Calculated properties

Cu5Pd3Sn3 [Cm, No. 8] | LDA (remark: doubtful: it includes the strain energy of another functional's geometry) | ΔH_mix relative to Pd8Sn3 (C2/m) and Cu8Sn3 (C2/m) -61.20 meV atom⁻¹